ordered Mg0.5Zn0.5Sc2Ag in R-3m, no. 166 by r2SCAN+D3(BJ) => heat of formation -0.25 eV atom⁻¹